LDA predicts that the Nb-Ta-Mo compound Nb6TaMo in Cmcm (remark: doubtful: it includes the strain energy of another functional's geometry) has an energy of mixing from Nb3Mo and Nb3Ta in the I4/mmm structure of 1.782 meV/atom.